Calculated properties

[r2SCAN-D4//ωB97X-D3(BJ)] CF2⁻ + CHF2 fragmentation channel in DEA to gaseous CHF2CF2, parent molecule: 1,1,2,2-tetrafluoroethyl radical (remark: not checked against measurements): thermochemical threshold E_th(0 K) = 2.04 eV
[r2SCAN-D4//ωB97X-D3(BJ)] gas-phase dissociative electron attachment e⁻ + ScMe2 → ScMe⁻ + CH3 (remark: not checked against measurements): thermochemical threshold E_th(0 K) = 1.96 eV
[ωB97M-V//ωB97X-D3(BJ)] gas-phase dissociative electron attachment e⁻ + 1,3-C4F6 → C2F3⁻ + C2F3, parent molecule: hexafluoro-1,3-butadiene (remark: not checked against measurements): thermochemical threshold E_th(0 K) = 3.10 eV
[B2GP-PLYP-D3(BJ)//ωB97X-D3(BJ)] electron-attachment-induced fragmentation of vapor-phase CH2ClBr into CHClBr⁻ and neutral H (remark: not checked against measurements): thermochemical threshold E_th(0 K) = 2.55 eV
[PBE0-D3(BJ)//ωB97X-D3(BJ)] the gas-phase dissociative electron attachment e⁻ + NiCpH → NiCp⁻ + H (remark: not checked against measurements; a ground state's spin is unsure): thermochemical threshold E_th(0 K) = 2.05 eV
[r2SCAN-D4//ωB97X-D3(BJ)] the gas-phase dissociative ionization e⁻ + GeCl2Br → GeCl2⁺ + Br + 2 e⁻ (remark: not checked against measurements): thermochemical threshold E_th(0 K) = 11.61 eV
[B2GP-PLYP-D3(BJ)//ωB97X-D3(BJ)] gas-phase dissociative electron attachment e⁻ + AgCl(PMe3) → Ag(PMe3) + Cl⁻ (remark: not checked against measurements): thermochemical threshold E_th(0 K) = 1.03 eV
[PBE0-D3(BJ)//ωB97X-D3(BJ)] fragmentation of a free GeCl molecule into the Ge⁻ anion and atomic chlorine upon electron capture (remark: not checked against measurements): thermochemical threshold E_th(0 K) = 2.78 eV
[B2GP-PLYP-D3(BJ)//ωB97X-D3(BJ)] ionizing electron–Ta(NH2)3 collision in the gas phase that yields the Ta(NH2)2 cation, a neutral NH2 fragment and 2 free electrons (remark: not checked against measurements; a ground state's spin is unsure): thermochemical threshold E_th(0 K) = 10.72 eV
[PBE0-D3(BJ)//ωB97X-D3(BJ)] NH2⁻ formation via Ni atom loss upon electron attachment to gas-phase Ni(NH2) (remark: not checked against measurements; the double hybrid and the other functionals disagree): thermochemical threshold E_th(0 K) = 2.10 eV
[ωB97M-V//ωB97X-D3(BJ)] gas-phase dissociative ionization e⁻ + ZrCp(NH2) → ZrCp⁺ + NH2 + 2 e⁻ (remark: not checked against measurements): thermochemical threshold E_th(0 K) = 9.77 eV
[B2GP-PLYP-D3(BJ)//ωB97X-D3(BJ)] the gas-phase ion-pair formation e⁻ + POBr3 → POBr2⁺ + Br⁻ + e⁻ (remark: not checked against measurements): thermochemical threshold E_th(0 K) = 8.14 eV
[ωB97M-V//ωB97X-D3(BJ)] ionizing electron–Mo(CO)2(NO) collision in the gas phase that yields the Mo(CO)(NO) cation, a neutral CO fragment and 2 free electrons (remark: not checked against measurements; unsure, as CCSD(T) disagrees; spin-contaminated): thermochemical threshold E_th(0 K) = 8.38 eV
[r2SCAN-D4//ωB97X-D3(BJ)] electron-attachment-induced fragmentation of vapor-phase SOBr2 into SOBr⁻ and neutral Br (remark: not checked against measurements; a ground state's spin is unsure): thermochemical threshold E_th(0 K) = -0.23 eV
[B2GP-PLYP-D3(BJ)//ωB97X-D3(BJ)] the gas-phase ion-pair formation e⁻ + SiClBr3 → SiClBr2⁺ + Br⁻ + e⁻ (remark: not checked against measurements): thermochemical threshold E_th(0 K) = 8.18 eV
[B2GP-PLYP-D3(BJ)//ωB97X-D3(BJ)] gas-phase dissociative ionization e⁻ + BH2(vinyl) → BH2 + C2H3⁺ + 2 e⁻ (remark: not checked against measurements): thermochemical threshold E_th(0 K) = 13.54 eV